Calculated properties

Q: What does rev-vdW-DF2 give for Mo substituting for one Co atom in the top layer of Co/Si-terminated CoSi2(110)?
A: The height of Mo above the clean surface's top atoms is 0.44 Å, the displacement of Mo from the lattice site is 0.47 Å, the distance from Mo to the nearest Si is 2.45 Å, the Bader charge of Mo is 0.03 e and the largest displacement of a host atom is 0.34 Å.

Task: estimate the ωB97M-V//ωB97X-D3(BJ) result for the ionizing electron–Cr(CO)4(OH2) collision in the gas phase that yields the Cr(CO)4 cation, a neutral H2O fragment and 2 free electrons (remark: not checked against measurements; far from the other functionals; a ground state's spin is unsure).
Answer: thermochemical threshold energy at 0 K 7.23 eV

Task: estimate the G0W0@ωB97X-D3(BJ)//ωB97X-D3(BJ) result for gaseous AlMe2(tBu) (name: (tert-butyl)dimethylaluminium) (remark: not checked against measurements).
Answer: binding energy of occupied level 8 (counted from the highest, with levels of like energy grouped) 14.9 eV, binding energy of occupied level 9 (counted from the highest, with levels of like energy grouped) 15.6 eV, binding energy of occupied level 10 (counted from the highest, with levels of like energy grouped) 17.9 eV, binding energy of occupied level 11 (counted from the highest, with levels of like energy grouped) 21.8 eV, binding energy of occupied level 12 (counted from the highest, with levels of like energy grouped) 22.1 eV and binding energy of occupied level 13 (counted from the highest, with levels of like energy grouped) 24.9 eV

Q: What does DD-PBE0 on HSE06 geometries give for Mg on Si's site next to vanadium (V, which isn't a vacancy) on Si's site in 4H-SiC in P63mc (4H polytype, charge +1, spin 1, on the hexagonal site of Si and the quasi-cubic site of Si, about Cs symmetry, nucleus: V with 4 C at 1.82 to 1.97 Å, part of the defect, 3.82 Å from the atom with the most spin) (remark: transition-metal guests' couplings missed their lab check)?
A: The isotropic ⁵¹V hyperfine coupling a is 2.42 MHz and the axial ⁵¹V hyperfine coupling b (A∥ = a + 2b) is 0.53 MHz.